Crystal, Symmetry, Case, Functional, DOS within ~0.2 eV of E_F [states/eV per atom]
Ge1 Sc2 Se2 Te2, R-3m, at 3 GPa, LDA, 0.828